- Zr5Si3 on GaAs (001): r2SCAN with HSE06 band edges (remark: this method failed a lab check: a barrier's change between two contacts on one III–V crystal; this method failed a lab check: a barrier's change between two nitrides or other such compounds on Si or Ge) Φ_Bn 0.49 eV, Φ_Bp 0.73 eV
- YGe on ZnO(0001): r2SCAN with HSE06 band edges (remark: this method failed its lab check) Φ_Bn -0.31 eV, Φ_Bp 2.81 eV
- Zr5Al3C (10-10) [P63/mcm]/Sc2O3 (110) [Ia-3] contact: r2SCAN+rVV10 with HSE06 band edges (remark: this method failed a lab check: a barrier's change between two metals on one substrate) Φ_Bn 1.34 eV, Φ_Bp 4.35 eV
- TiW (110) [Fd-3m] [bcc (110)]/LaAlO3 (10-14) [R-3c] contact: r2SCAN+rVV10 with HSE06 band edges (remark: this method failed a lab check: a barrier's change between two metals on one substrate) Φ_Bn 0.92 eV, Φ_Bp 4.32 eV
- Be2Tm2O5 on top of GaN: r2SCAN with hybrid band edges (remark: a learned potential made the glass; this method failed a lab check: barrier for electrons; 4f levels left out) conduction-edge offset (Be2Tm2O5 relative to GaN) 2.053 eV
- Au (110) [Fm-3m]/MoO3 (100) [Pnma] contact: r2SCAN+rVV10 with HSE06 band edges (remark: this method failed a lab check: a barrier's change between two metals on one substrate) Φ_Bn 0.28 eV, Φ_Bp 2.93 eV
- P6/mmm NbB2(10-11) on I-42d AgGaTe2(110): r2SCAN+rVV10 with HSE06 band edges (remark: this method failed a lab check: a barrier's change between two metals on one substrate) Φ_Bn 0.22 eV, Φ_Bp 0.84 eV
- HfPt3 on InP (001): r2SCAN with HSE06 band edges (remark: this method failed its lab check) Φ_Bn 0.36 eV, Φ_Bp 0.98 eV
- V5Si3 (110) [I4/mcm]/Mg2Sn (110) [Fm-3m] contact: r2SCAN+rVV10 with HSE06 band edges (remark: this method failed a lab check: a barrier's change between two metals on one substrate) Φ_Bn 0.13 eV, Φ_Bp -0.09 eV
- LaPt2 (100) [Fd-3m]/GeS (001) [Pnma] contact: r2SCAN+rVV10 with HSE06 band edges (remark: this method failed a lab check: a barrier's change between two metals on one substrate) Φ_Bn 0.99 eV, Φ_Bp 0.70 eV
- Cu15Si4 (100) [I-43d]/Ba2SnO4 (001) [I4/mmm] contact: r2SCAN+rVV10 with HSE06 band edges (remark: this method failed a lab check: a barrier's change between two metals on one substrate) Φ_Bn 0.78 eV, Φ_Bp 3.64 eV
- Rh2P (110) [Fm-3m]/AlGaN2 (100) [Pmc21] [wurtzite (11-20)] contact: r2SCAN+rVV10 with HSE06 band edges (remark: this method failed a lab check: a barrier's change between two metals on one substrate) Φ_Bn 2.25 eV, Φ_Bp 2.13 eV
- Ga0.6Ta0.4O1.9 on top of single-layer MoSe2: r2SCAN with hybrid band edges (remark: a learned potential made the glass; this method failed its lab check) conduction-edge offset (Ga0.6Ta0.4O1.9 relative to MoSe2) 0.911 eV, valence-edge offset (hole barrier) 3.182 eV
- Ir2Si on Si (111), with La segregation: r2SCAN with HSE06 band edges (remark: this method failed its lab check) Φ_Bn 0.72 eV, Φ_Bp 0.40 eV
- HfSn on CdSe (0001): r2SCAN with HSE06 band edges (remark: this method failed its lab check) Φ_Bn -0.40 eV, Φ_Bp 1.82 eV
- Ru(0001) on MgF2(110) (rutile structure): r2SCAN+rVV10 with HSE06 band edges Φ_Bn 3.16 eV
- MoP2 (111) [Cmc21]/As2S3 (010) [P21/c] contact: r2SCAN+rVV10 with HSE06 band edges (remark: this method failed a lab check: a barrier's change between two metals on one substrate) Φ_Bn 1.22 eV, Φ_Bp 1.48 eV
- P63/mmc C(0001) on P212121 GeF2(011): r2SCAN+rVV10 with HSE06 band edges (remark: this method failed a lab check: a barrier's change between two metals on one substrate) Φ_Bn 2.26 eV, Φ_Bp 2.88 eV
- Ru (0001)/andalusite-type Al2SiO5 (101): r2SCAN+rVV10 with HSE06 band edges Φ_Bn 2.91 eV
- amorphous Si0.8Zn0.2O1.8 on 4H-SiC: r2SCAN with hybrid band edges (remark: a learned potential made the glass; this method failed a lab check: barrier for electrons) conduction-edge offset (Si0.8Zn0.2O1.8 relative to 4H-SiC) 2.124 eV
- Ag3Sn on ZnO (000-1): r2SCAN with HSE06 band edges (remark: this method failed its lab check) Φ_Bn 0.47 eV, Φ_Bp 2.03 eV
- YGe on GaSb (110): r2SCAN with HSE06 band edges (remark: this method failed its lab check) Φ_Bn 0.35 eV, Φ_Bp 0.19 eV
- RuO2 (110) [P42/mnm]/SnF3 (100) [Fm-3m] contact: r2SCAN+rVV10 with HSE06 band edges (remark: this method failed a lab check: a barrier's change between two metals on one substrate) Φ_Bn 2.34 eV, Φ_Bp 1.63 eV
- Hf3Si2 (100) [P4/mbm]/Ba2NF (10-14) [R-3m] contact: r2SCAN+rVV10 with HSE06 band edges (remark: this method failed a lab check: a barrier's change between two metals on one substrate) Φ_Bn 0.18 eV, Φ_Bp 1.66 eV
- Y0.6Zr0.4O1.7 on top of Si: r2SCAN with hybrid band edges (remark: a learned potential made the glass; this method failed its lab check) conduction-edge offset (Y0.6Zr0.4O1.7 relative to Si) 1.809 eV, valence-edge offset (hole barrier) 2.905 eV
- Cr3Si on AlN (0001): r2SCAN with HSE06 band edges (remark: this method failed its lab check) Φ_Bn 2.10 eV, Φ_Bp 3.51 eV
- single-layer SnSe/Ti (0001) interface: r2SCAN+rVV10 with HSE06 band edges (remark: the sheet didn't stay whole; this method failed a lab check: a barrier's change between two contacts, against spectra) Φ_Bn 0.862 eV, Φ_Bp 0.684 eV
- LaN0.27O1.09 on top of GaN: r2SCAN with hybrid band edges (remark: a learned potential made the glass; this method failed a lab check: barrier for electrons) conduction-edge offset (LaN0.27O1.09 relative to GaN) 0.78 eV
- CoGa (110) [Pm-3m]/RuIn3 (101) [P42/mnm] contact: r2SCAN+rVV10 with HSE06 band edges (remark: this method failed a lab check: a barrier's change between two metals on one substrate) Φ_Bn 0.28 eV, Φ_Bp 0.28 eV
- VPd2 on β-Ga2O3 (010): r2SCAN with HSE06 band edges (remark: this method failed its lab check) Φ_Bn 0.25 eV, Φ_Bp 3.93 eV
- Hf0.8Er0.2O1.9 on top of GaN: r2SCAN with hybrid band edges (remark: a learned potential made the glass; this method failed a lab check: barrier for electrons; 4f levels left out) conduction-edge offset (Hf0.8Er0.2O1.9 relative to GaN) 1.878 eV
- monolayer SnS2 on ZrTe2: r2SCAN+rVV10 with HSE06 band edges (remark: this method failed a lab check: a barrier's change between two contacts, against spectra) Φ_Bn 0.282 eV, Φ_Bp 2.181 eV